Computed values

With r2SCAN+rVV10, we obtain for C26H24Cl2CoN4O8 (P-1) a formation enthalpy of -0.33 eV per atom.